Simulation summary

Q: What does r2SCAN give for trigonal CdBeSSe (P3m1)?
A: The ρ is 4.566 g/cm3, the average nearest-neighbour interatomic distance is 2.283 Å, the lattice parameter a is 3.869 Å, the c-axis lattice parameter is 19.56 Å and the mean Be-site bond distance (CN = 4) is 2.289 Å.

Q: What does HSE06 give for orthorhombic Pb₅S₂Se₃ (Immm)?
A: The volume per atom is 28.3 Å3/atom.

Task: estimate the PBEsol result for cubic IrPdCuGa (F-43m) (-2% (001) biaxial strain).
Answer: DOS within ~0.2 eV of EF 0.349 states/eV per atom, mean magnitude of the group velocity on the Fermi surface 5.814 10⁵ m/s, ΔE vs. the undeformed cell 5.088 meV/atom and average in-plane stress (σxx + σyy)/2 (tensile > 0) -2.917 GPa

Task: estimate the optB88-vdW result for cubic Mo₃WO₈ (Pm-3m) (remark: doubtful: a missing or small moment may come from starting with too little spin, or none).
Answer: magnetization M 0.50 Bohr magnetons per atom

Task: estimate the SevenNet-l3i5 (machine-learned potential) result for orthorhombic CaLaNi₂Si₄ (Amm2) (+3% (100) biaxial strain).
Answer: volume per atom 18.1 Å3/atom

Task: estimate the LDA result for orthorhombic CoTeI (Pmmn) ([100] axis strained uniaxially by +1.6%) (remark: without LO-TO splitting).
Answer: maximum zone-center phonon frequency (no LO-TO splitting) 252 cm⁻¹

Task: estimate the HISS result for orthorhombic PdPt₅Ag₂ (Immm) ([001] axis strained uniaxially by +1.6%).
Answer: DOS within ~0.2 eV of EF 0.585 states/eV per atom, ΔE vs. the undeformed cell 1.736 meV/atom and σ (uniaxial, tension positive) 2.452 GPa

Q: What does HSE06 give for rhombohedral CaCd₂ZnS₄ (R3m)?
A: The calculated lowest direct band-gap energy E_dir is 2.434 eV.